Computed values

Crystal	Space group	Case	Theory	Remark	Formation energy [eV]
GaAl5P4As2	P3m1	neutral Al-on-As antisite (next to 4 Al), 36-atom cell, from the pure elements	DFT-LDA	doubtful: it includes the strain energy of another functional's geometry	3.62